Within r²SCAN on r²SCAN+rVV10 geometries, a surface Zr atom (bonded to 6 O, and to N of the adsorbate; 1.3 Å below the adsorbate-free surface's top heavy atom) beside intact adsorbed BuNH2 on hydroxylated monoclinic ZrO2(-111), with 4.5 bridging OH per nm² (coverage 0.75 per nm²) (remark: a bond of the surface opens) is found to have a Bader charge of Zr (ground state) of 2.66 e and a Bader charge of Zr (with the core hole, counting its charge) of 2.69 e. A Zr atom (bonded to 3 N and 5 C, and to As of the surface) of intact adsorbed ZrCp(NMe2)3 on clean (110) surface of GaAs (coverage 0.74 per nm²) was studied in r²SCAN on r²SCAN+rVV10 geometries, where its Bader charge of Zr (ground state) equals 2.24 e, its Bader charge of Zr (with the core hole, counting its charge) equals 2.09 e and its adsorbate's gain of Bader electrons with the core hole (which overstates the charge transfer) equals 0.25. an Zr atom dissolved interstitially in amorphous TiSi (relaxed from the largest voids, mean over sites) was studied in r²SCAN (remark: a learned potential made the glass), where its Bader charge of Zr (at the easiest hop's saddle) equals 1.06 e, its Bader volume of Zr (at the easiest hop's saddle) equals 15.5 Å³, its magnetic moment of Zr (at the easiest hop's saddle) equals 0 μB and its distance from Zr to its nearest atom (at the easiest hop's saddle) equals 2.54 Å. Vacancy-assisted Zr migration in IrSi [Pnma, No. 62] (on Ir's site, paired with a vacancy of Ir, axes b < a < c) was studied in r²SCAN, where its Bader charge of Zr (in the lowest state) equals 1.69 e, its magnetic moment of Zr (in the lowest state) equals 0 μB, its relaxation volume (in the lowest state) equals 3.9 Å³, its shortest Zr-Si distance (in the lowest state) equals 2.60 Å and its shortest Zr-Ir distance (in the lowest state) equals 2.74 Å.